Computed values

We ran PET-OMAD-S (machine-learned potential) on ordered Ta0.75Nb1.25N3 (Pm) (remark: doubtful: the cells may differ in a second way, such as a distortion that only some of them made, so their differences needn't come from the stated change) and found that its energy of mixing ΔE_mix (reference states: Ta2N3 and Nb2N3, both in space group Pnma) is -1.775 meV atom⁻¹.